First-principles data

IrUGe2 [Immm] by DFT-r2SCAN => C44 78.4 GPa, C55 44.1 GPa, C66 50.6 GPa
Mg4As2O [I4/mmm] by DFT-r2SCAN => C11 166 GPa, C12 28.2 GPa, C13 53.7 GPa, C33 147 GPa, C44 53.1 GPa, C66 54.0 GPa
Al12FeMn [Amm2] by DFT-r2SCAN => C44 80.0 GPa, C55 76.2 GPa, C66 51.0 GPa
Nb2NiO6 [P1] by r2SCAN+U => C44 80.3 GPa, C55 89.2 GPa, C66 86.7 GPa, C14 2.3 GPa, C15 -41.5 GPa, C16 4.8 GPa